Calculated properties

According to PBE0@PBE, Ga5Al3As8 in Cm (at 2 GPa) has a calculated band gap of 2.36 eV.
According to OFR2, tetragonal titanium platinum phosphide (TiPt$_{5}$P) in P4/mmm, No. 123 has a calculated band gap of 0.00 eV.